Computed values

[r²SCAN] VRh₅Zn₂ [I4/mmm]: CIE 1976 lightness = 87, a* = 0.00, colour coordinate b* = -2, C* value in CIELAB color space = 2